Simulation summary

At the LAK on r2SCAN geometries level, an O atom (bonded to 1 In and 2 Ga; 3.35 Å from the defect) at interstitial H (charge +1; as a hydroxyl; nearest metals Ga at 2.4 Å, Ga at 2.5 Å, In at 2.5 Å, In at 2.6 Å and Zn at 3.3 Å) in amorphous InGaZnO4 (remark: such values missed their lab check; a learned potential made the glass) shows an oxygen-17 quadrupolar coupling C_Q of 4.76 MHz.